PBEsol gives HfO2: polar orthorhombic HfO2 with 1 O, 1 Y and 2 H added, and 1 Hf removed, in charge state +1, structure d39a9a an energy relative to the initial configuration of -0.56 eV. r2SCAN gives ZrO2: monoclinic ZrO2 with 1 N and 3 H added, and 2 O removed, in charge state +2, structure b7592f an energy relative to the initial configuration of -4.85 eV. PBEsol gives AlN: AlN with 1 B, 1 Sc and 1 H added, and 2 Al removed, in charge state −1, structure 513591 an energy relative to the initial configuration of -2.02 eV. PBEsol predicts that Si: the Si(001) surface with 1 N and 3 H added, structure e87e4b has an energy relative to the initial configuration of -0.35 eV. PBEsol gives SiC: 4H-SiC with 1 Al and 3 C added, and 3 Si removed, structure ae31fc an energy relative to the initial configuration of -13.09 eV. r2SCAN predicts that BN: monolayer hexagonal BN with 3 C added and 2 N removed, structure ee7542 has an energy relative to the initial configuration of -5.03 eV. PBEsol predicts that C: diamond with 3 C removed, in charge state −1, structure 1a3510 has an energy relative to the initial configuration of 1.48 eV. r2SCAN gives MoSe2: monolayer MoSe2 with 3 H added and 2 Se removed, structure 70954f an energy relative to the initial configuration of -3.68 eV.